First-principles data

InGaZnO₄ in P2/m, W replacing Ga (WGa), Ga and Zn ordered in rows, charge +1, spin 1, about Cs symmetry, nucleus: W with 5 O at 1.88 to 2.14 Å, part of the defect and with the most spin | PBEsol on HSE06 geometries (remark: transition-metal guests' couplings missed their lab check; the orbital term is left out, and may be large; the isotropic part lacks core polarization) | axial part b of the tungsten-183 hyperfine interaction (A∥ = a_iso + 2b): 12.7 MHz